Calculations on a C atom (in C4H10AlO3; bonded to 3 H and C) of the adsorbed product of the step O-AlEt2* + O3 → O-AlEt(CH2CH2-OOOH)* (earlier: AlEt3 monomer binds at O-H and loses Et as C2H6) on hydroxylated α-Al2O3(0001) slab carrying 15.3 bridging OH groups per square nanometer of surface (coverage 0.73 per nm²) with PBEsol ΔSCF on r2SCAN+rVV10 geometries (remark: not checked against measurements; the product may have lower forms) yield a core-level C 1s binding-energy shift (relative to C bonded to 3 H and C in gaseous AlEt3) of -1.78 eV.

With PBEsol, we obtain for Bi4 cluster adsorbed on clean MgO(100) (lowest form found, unreacted with the surface) (remark: the same calculation in r2SCAN+rVV10 missed its lab check) a binding energy per atom against isolated adatoms (positive if bound) of 1.97 eV, an energy to detach one atom as an isolated adatom of 3.13 eV, a binding energy per atom against free atoms (positive if bound) of 2.51 eV and an energy to split into adsorbed clusters of 2 and 2 atoms of 2.94 eV.

With HSE06 on r2SCAN+rVV10 geometries, we obtain for non-centrosymmetric orthorhombic Pca21 ZrO2 with Se on 6.25% of the anion positions (stress-free, Zr32O60Se4 cell, uniform polarization reversal through the tetragonal structure) (remark: the tetragonal structure is no minimum here, so the path may pass by others) a computed band gap (at the transition state) of 3.03 eV.

With harmonic transition-state theory on optB88-vdW//rev-vdW-DF2, we obtain for the reaction Si3H8* → SiH3SiHSiH3* + H* on Si-terminated MnP-type RhSi(011) (axes b < a < c) precovered with 4.4 CH2CHCH2 per nm² (1.58 nm² cell) (remark: the same calculation in rev-vdW-DF2 missed its lab check on clean surfaces' barriers; the saddle has no imaginary mode on a rigid slab; the barrier may be too low, as DFT didn't follow the whole path) a log10 of the forward rate constant in s⁻¹ (200 °C) of -3.6, a log10 of the forward rate constant in s⁻¹ (300 °C) of -1.0, a log10 of the forward rate constant in s⁻¹ (400 °C) of 0.9 and a log10 of the reaction probability per collision from the gas (300 °C, if the layer doesn't block it) of -12.6.

With HSE06 ΔSCF on r2SCAN+rVV10 geometries, we obtain for a surface O atom (bonded to Ga, and to Ti of the adsorbate; 0.1 Å below the adsorbate-free surface's top heavy atom) beside the adsorbed product of the step O-H* + TiCl4 → O-TiCl3* + HCl on GaAs(110), with one OH on each top Ga and one H on each top As (coverage 0.74 per nm²) (remark: its lab check passed, but had no case like this; the surface is metastable, as it has a lower form; the product may have lower forms) a core-level O 1s binding energy (from the vacuum level of the adsorbate-free surface, calibrated to one measured line) of 535.90 eV.

With r2SCAN, we obtain for F trapped at a vacancy of N in niobium(III) nitride in P-6m2, No. 187 (F next to 6 Nb and 8 N) (remark: rough, from a coarse k-mesh) a relaxation volume of 3.1 Å³.

Calculations on a Zn atom (bonded to 4 O at 1.89 to 2.04 Å) in In-Ga-Zn oxide (amorphous, 2:1:3 metal atomic ratio) (defect-free, quenched sample 3) with r2SCAN with semicore states (remark: such values missed their lab check; a learned potential made the glass) yield a quadrupole coupling C_Q of ⁶⁷Zn of 20.5 MHz.

Calculations on an N atom (bonded to 2 C and Zr; one of 2 alike) of intact adsorbed Zr(NEtMe)4 on bare (100)-oriented silicon surface with asymmetric dimers in a primitive (2×2) pattern (coverage 0.42 per nm²) with r2SCAN on r2SCAN+rVV10 geometries (remark: partly dissociated, with a bond stretched by over 18%) yield a Bader charge of N (ground state) of -1.26 e, a Bader charge of N (with the core hole, counting its charge) of -1.20 e and an adsorbate's gain of Bader electrons with the core hole (which overstates the charge transfer) of 0.32.

With DD-PBE0 on HSE06 geometries, we obtain for Ti on the Zr site paired with Si on the Zr site in monoclinic zirconium(IV) oxide in P21/c, No. 14 (charge +1, spin 1/2, about C1 symmetry, nucleus: Si with 4 O at 1.64 to 1.68 Å, part of the defect, 2.83 Å from the atom with the most spin) (remark: a lower, rearranged state exists) a net spin on the atom (in its Voronoi cell) of -0.004 electrons.

With DD-r2SCAN, we obtain for P on the N site paired with Ca on the Ga site in gallium mononitride (net spin 0 μB at charge +1 and 1 μB at charge 0, in a metastable form at charge +1) (remark: it has rearranged away from the named sites; one vibration describes it poorly; from an extrapolated curve; such barriers missed their lab check, and real ones can be far lower) a classical capture barrier from the configuration-coordinate curves (hole capture at charge 0) of 0.22 eV.

Calculations on gaseous WF3(NH2) (name: amidotrifluorotungsten) with binary-encounter-Bethe (BEB) theory on G0W0 levels//ωB97X-D3(BJ) (remark: not checked against measurements) yield a total electron-impact ionization cross section at 70 eV of 10.6 Å², a total electron-impact ionization cross section at 100 eV of 10.9 Å², a total electron-impact ionization cross section at 200 eV of 9.49 Å², a total electron-impact ionization cross section at 500 eV of 6.03 Å² and a total electron-impact ionization cross section at 1000 eV of 3.78 Å².

Calculations on an O atom (bonded to 3 In and 1 Zn at 2.06 to 2.55 Å) in amorphous InGaZnO4 (cooled at 3 K/ps) (defect-free, quenched sample 6) with LAK on r2SCAN geometries (remark: such values missed their lab check; a learned potential made the glass) yield a quadrupole coupling C_Q of ¹⁷O of 1.61 MHz.

With RPBE//rev-vdW-DF2, we obtain for adsorbed HCN on Pt(111) (remark: the same calculation in rev-vdW-DF2 missed its lab check on binding energies) a harmonic free energy of adsorption at 10 Pa (200 °C) of 0.74 eV, a harmonic free energy of adsorption at 10 Pa (300 °C) of 0.99 eV and a harmonic free energy of adsorption at 10 Pa (400 °C) of 1.23 eV.

Calculations on an O atom (neighbours Ga at 1.80 Å (which has 3 O), Ga at 1.89 Å (4 O); 1.94 Å from the defect) at an O vacancy with one H 3.7 Å away (charge 0; as H on metal; the missing O was bonded to 3 Ga; the metals nearest to the vacant site are Ga at 1.8 Å, Ga at 1.9 Å, In at 2.7 Å, Ga at 2.9 Å and Ga at 3.8 Å) in amorphous In-Ga oxide (In:Ga = 1:2) with r2SCAN (remark: not checked against measurements; a learned potential made the glass; this form is never the stable one in HSE06) yield an isotropic ¹⁷O hyperfine coupling of -94.0 MHz, a principal ¹⁷O hyperfine value (smallest in size) of -83.0 MHz, a principal ¹⁷O hyperfine value (middle in size) of -84.0 MHz and a principal ¹⁷O hyperfine value (largest in size) of -114 MHz.

Calculations on TiBr4 on N(CH3)2-covered C54 TiSi2(111) (Si-terminated, initially 3.7 N(CH3)2/nm²) (1.36 nm² cell) with optB88-vdW//rev-vdW-DF2 (remark: the same calculation in rev-vdW-DF2 missed its lab check on clean surfaces; an adsorbed state may be short-lived) yield an adsorption energy (negative if bound) of -0.91 eV.

Calculations on Sn on the Hf site paired with S on the O site in baddeleyite-type hafnium(IV) oxide (charge -1, spin 1/2, on the O site with 3 Hf at a mean 2.08 Å, about C1 symmetry, nucleus: O with 3 Hf at 2.11 to 2.19 Å, 2.46 Å from the atom with the most spin) with HSE06 (remark: this charge is never the stable one) yield a net p spin on the atom (in its PAW sphere) of 0.020 electrons.

Calculations on Rh on Al's site in RuAl in Pm-3m with optB86b-vdW on r2SCAN geometries (remark: not checked against measurements) yield a solution energy (against bulk Rh and bulk Al) of 2.17 eV.

Calculations on F on O's site in amorphous In-Zn oxide (In:Zn = 5:1) (mean over sites) with DD-PBE0 (remark: a learned potential made the glass; not checked against measurements; a lower hop is often missed; one hop doesn't show how mobile it is; the sites that gave a value needn't be typical) yield a lowest single-hop barrier (charge +1, F moves to another place) of 1.55 eV.

With rev-vdW-DF2, we obtain for the reaction H2* + Cl* → HCl* + H* on Al-terminated Al3Ta(110) precovered with 8.6 Cl per nm² (1.4 nm² cell) (remark: not checked against measurements; the surface itself rearranges; an adsorbed state may be short-lived; the layer rearranges into a lower form than its reference; the layer has a lower arrangement that the search missed; may include a further rebuilding of the surface) a reaction energy (each species adsorbed separately) of 0.19 eV.

With r2SCAN, we obtain for ordinary-density a-SiO2 from a bond-switching model, with one extra Mo atom (charge +1, mean over cells) (remark: the glass is a bond-switching model) a Bader charge of Mo (at the transition state of migration) of 0.89 e, a net spin moment (at the transition state of migration) of 5 μB, a distance from Mo to its nearest atom (at the transition state of migration) of 2.28 Å and a strain energy of the glass (at the transition state of migration) of 0.48 eV.

Calculations on the reaction Si-O + H2 → Si-H + H-O of one molecule with one Si-O bond in Si30B8O72 model of borosilicate glass with four B for every 15 Si (at one 1.62 Å bond picked as typical, with the attacked Si bonded to 4 O, and the leaving O to 2 Si at an angle of 136° to the bond, with the molecule beside it, before it reacts) with r2SCAN+rVV10 (remark: the glass is a bond-switching model) yield a Bader charge of the attacked Si of 3.27 e, a Bader charge of the leaving O of -1.63 e, a Bader charge of the molecule's attacking H of 0.02 e and a Bader charge of the transferred H of -0.01 e.

Calculations on the band of the O-H stretch of weakly hydrogen-bonded OH bonded to Al (4 modes per cell) at the reacting site before the step O-H* + HfCl4 → O-HfCl3* + HCl on AlN(10-10), with one OH on each top Al and one H on each top N (0.9 nm² cell) with PBEsol (remark: not checked against measurements) yield an infrared intensity (per cell, field normal to the surface) of 49 km/mol.

With optB88-vdW//rev-vdW-DF2, we obtain for the formation of HCO* and OH* from HCOOH* on molybdenum (110) precovered with C6H6 at an areal density of 1.7 × 10¹⁴ cm⁻² (1.75 nm² cell) (remark: the same calculation in rev-vdW-DF2 missed its lab check on clean surfaces' barriers; any barrier to entering the layer is left out) an energy of the transition state relative to the gas-phase reactant of -1.61 eV.

Calculations on F on O's site next to Zn on In's site in bixbyite In2O3 in Ia-3 (in its lowest form at each charge) with r2SCAN (remark: not checked against measurements) yield a lowest principal value of the elastic dipole (positive if it expands the crystal) (charge 0) of -4.7 eV, a middle principal value of the elastic dipole (positive if it expands the crystal) (charge 0) of -2.2 eV and a highest principal value of the elastic dipole (positive if it expands the crystal) (charge 0) of -1.9 eV.